Calculated properties

NbTiYO6 [Pna21, No. 33] by r2SCAN+U => density 5.13 g/cm³, energy above competing phases 8 meV/atom
NbSe5 [P-1, No. 2], spin polarization neglected by r2SCAN+rVV10 => density 5.28 g/cm³, cohesive energy 3.86 eV/atom
Ga5As3Te3 [Pc, No. 7] by r2SCAN+rVV10 => density 5.51 g/cm³, energy above competing phases 13 meV/atom, cohesive energy 3.28 eV/atom
Ge2Se3 [R-3m, No. 166] by vdW-DF-cx => density 5.84 g/cm³, energy above competing phases 2 meV/atom, states at Fermi level 0.45 per eV per atom
Ti5Ni3Li4O16 [Cm, No. 8] by r2SCAN+U+rVV10 => density 4.21 g/cm³, energy above competing phases 41 meV/atom
SrLiB3S6 [Cc, No. 9] by r2SCAN+rVV10 => density 2.35 g/cm³, energy above competing phases 11 meV/atom, cohesive energy 4.76 eV/atom
Sc5S2 [C2/c, No. 15] by LDA => density 3.67 g/cm³, energy above competing phases 58 meV/atom, states at Fermi level 0.96 per eV per atom
La2O2Te [I4/mmm, No. 139], spin polarization neglected by r2SCAN => density 6.47 g/cm³, cohesive energy 6.46 eV/atom
MgTiPt2 [Fm-3m] by r2SCAN => density 12.28 g/cm³, energy above competing phases 49 meV/atom, cohesive energy 5.36 eV/atom, states at Fermi level 0.63 per eV per atom
CuNbO3 [C2/m] by r2SCAN => density 4.93 g/cm³, energy above competing phases 32 meV/atom, cohesive energy 5.90 eV/atom
Pd7Ge [Fm-3m] by r2SCAN => density 11.44 g/cm³, energy above competing phases 48 meV/atom, cohesive energy 4.26 eV/atom, states at Fermi level 1.21 per eV per atom
pyrite-type PtAs2 by r2SCAN => density 10.56 g/cm³, energy above competing phases -328 meV/atom, cohesive energy 4.40 eV/atom [experimental value: density = 10.5 g/cm³ (sperrylite, mineral, specific gravity)]